First-principles data

* Co3F6O6Sb4 (space group No. 146): r²SCAN+U cV(298 K) 0.454 kJ/(kg K)
* Br8CsH2Os (space group No. 2): r²SCAN+rVV10 cV(298 K) 0.274 kJ/(kg K)
* S2Sc2Te (space group No. 71): r²SCAN+rVV10 cV(298 K) 0.406 kJ/(kg K)
* Fe2F5·2H2O (space group No. 15): r²SCAN+U cV(298 K) 0.917 kJ/(kg K)
* Al2Ba3S6 (space group No. 15): r²SCAN+rVV10 cV(298 K) 0.375 kJ/(kg K)
* Cu2S2SeSi (space group No. 44): DFT (r2SCAN) cV(298 K) 0.446 kJ/(kg K)
* CsSeCN (space group Pnma): r²SCAN+rVV10 cV(298 K) 0.342 kJ/(kg K)
* Ba2OP2Sr2 (space group No. 139): r²SCAN+rVV10 cV(298 K) 0.312 kJ/(kg K)
* Mo2O7Zn (space group No. 4): DFT (r2SCAN) cV(298 K) 0.500 kJ/(kg K)
* Bi2O9Se3 (space group No. 14): DFT (r2SCAN) cV(298 K) 0.343 kJ/(kg K)
* layered perovskite F4K2Ni: r²SCAN+U cV(298 K) 0.736 kJ/(kg K)
* Ba3OS2 (space group P-3m1): r²SCAN+rVV10 cV(298 K) 0.291 kJ/(kg K)
* C4CsF9O3S (space group No. 4): r²SCAN+rVV10 cV(298 K) 0.647 kJ/(kg K)
* beta-B4CoO7: r²SCAN+U cV(298 K) 0.697 kJ/(kg K)
* CsPd2F5 (space group Imma): DFT (r2SCAN) cV(298 K) 0.398 kJ/(kg K)
* F13Na5Zr2 (space group No. 12): DFT (r2SCAN) cV(298 K) 0.789 kJ/(kg K)